{"formula": "SrCrO2", "sg": "P4/mmm", "case": "on the lattice of SrCuO2", "xc": "HSE06", "net moment [μB per atom]": 1.00}
{"formula": "Bi2 Mg1 Zn2", "sg": "P-3m1", "xc": "PBEsol", "remark": "without LO-TO splitting", "top optical phonon [cm⁻¹]": 170}
{"formula": "Ge1 Mg3 S2 Se2", "sg": "Cmmm", "xc": "PBEsol", "energy of formation [eV per atom]": -1.05}
{"formula": "NaPuCO5", "sg": "P63/mmc", "case": "+3.6% biaxial strain in the (11-20) plane, other dimensions held", "xc": "LDA+U", "net moment [μB per atom]": 0.38}